Q: What does PBEsol give for a neutral v(La) center in FeB-type lanthanum monosilicide (cell size N_atoms = 32)?
A: The mean radial displacement of the defect's first coordination shell (positive outward) is 0.037 Å and the maximum displacement of a host atom from its unrelaxed position is 0.091 Å.

Task: estimate the r2SCAN result for a neutral Se-on-Ge antisite in BaLiAgGeSe4 (I-4) (32-atom cell).
Answer: mean radial displacement of the defect's first coordination shell (positive outward) 0.165 Å and maximum displacement of a host atom from its unrelaxed position 0.176 Å

Q: What does PBEsol give for a neutral v(C) center (next to 4 Ge) in ordered Ge0.5Si0.5C (No. 156) (cell size N_atoms = 32)?
A: The mean radial displacement of the defect's first coordination shell (positive outward) is -0.032 Å and the maximum displacement of a host atom from its unrelaxed position is 0.061 Å.

Q: What does PBE give for a neutral v(As) center (site 1 of 2) in ordered AlAs0.5Sb0.5 (No. 8) (cell size N_atoms = 32)?
A: The mean radial displacement of the defect's first coordination shell (positive outward) is -0.186 Å and the maximum displacement of a host atom from its unrelaxed position is 0.893 Å.

Q: What does PBEsol give for a neutral Sb-on-In antisite (site 1 of 2) in In2GaSb3 (P3m1) (under +2% of biaxial strain in the (0001) plane ({111} on the underlying cubic axes), 24-atom cell)?
A: The mean radial displacement of the defect's first coordination shell (positive outward) is 0.103 Å and the maximum displacement of a host atom from its unrelaxed position is 0.128 Å.

Task: estimate the PBE result for a neutral v(As) center (next to 1 Al and 3 Ga) in CuPt-ordered Ga0.5Al0.5As (cell size N_atoms = 64).
Answer: mean radial displacement of the defect's first coordination shell (positive outward) -0.221 Å and maximum displacement of a host atom from its unrelaxed position 0.255 Å

Q: What does PBEsol give for a neutral v(Ge) center (next to 3 Ge and 1 Sn) in ordered Sn0.3Ge0.4Si0.3 (No. 160) (cell size N_atoms = 30)?
A: The mean radial displacement of the defect's first coordination shell (positive outward) is -0.349 Å and the maximum displacement of a host atom from its unrelaxed position is 0.770 Å.

Q: What does r2SCAN give for a neutral Ta(Nb) center (site 1 of 4) in HfTaNb4N6 (No. 6) (cell size N_atoms = 24)?
A: The mean radial displacement of the defect's first coordination shell (positive outward) is -0.016 Å and the maximum displacement of a host atom from its unrelaxed position is 0.017 Å.